Computed values

Crystal	Theory	Remark	Result
FeGa3(001) grown on RuTe2(100)	r2SCAN+rVV10	-	ideal work of separation 1.85 J/m2; smallest cross-interface atomic separation 2.38 Å; interfacial dipole energy -0.473 eV
Ta5N6(0001) grown on SrS2(001)	r2SCAN+rVV10	this method failed a lab check: work of separation	ideal work of separation 3.39 J/m2
tetragonal YSi2(001) grown on ZnTe(110), coincidence cell 2	r2SCAN+rVV10	this method failed a lab check: work of separation	ideal work of separation 0.517 J/m2
Fm-3m Cu(111) on P63/mmc Sr(0001)	r2SCAN+rVV10	-	ideal work of separation 2.05 J/m2; smallest cross-interface atomic separation 2.77 Å; contact potential 2.24 eV
Y2O3(110) grown on MgS(100)	r2SCAN+rVV10	-	ideal work of separation 1.25 J/m2; smallest cross-interface atomic separation 2.01 Å; interfacial dipole energy -2.12 eV
Ca2SnO4(101) grown on SrTiO3(110)	r2SCAN+rVV10	-	ideal work of separation 1.26 J/m2; smallest cross-interface atomic separation 2.02 Å; interfacial dipole energy -1.37 eV
Fm-3m Ag(111) on I41/a BaAu2O4(110)	r2SCAN+rVV10	this method failed a lab check: work of separation	ideal work of separation 1.35 J/m2
SrHg(110) grown on SrTl(110)	r2SCAN+rVV10	-	ideal work of separation 1.38 J/m2; smallest cross-interface atomic separation 3.43 Å; contact potential -0.404 eV